{"compound": "Nb2SiN", "space_group": "Amm2", "method": "PET-MAD-S 1.6 (machine-learned potential)", "V/N [Å3/atom]": 13.6}
{"compound": "Cd2HgS2Se", "space_group": "P3m1", "method": "DFT (PBE)", "V/N [Å3/atom]": 27.6}